DFT results

monoclinic Sr₂CmSbO₆ in P2₁/c, no. 14 was studied in r²SCAN, where its m_h* along b equals 1.1 m0 and its a-axis hole effective mass equals 2.6 m0.

Within r²SCAN, tetragonal CaRh₂P₂ in I4/mmm, no. 139 is found to have an imaginary part of the interband dielectric function at 0.5 eV of 42, an imaginary part of the interband dielectric function at 0.75 eV of 33, an imaginary part of the interband dielectric function at 1 eV of 30, an imaginary part of the interband dielectric function at 1.25 eV of 24, an imaginary part of the interband dielectric function at 1.5 eV of 22 and an imaginary part of the interband dielectric function at 2 eV of 17.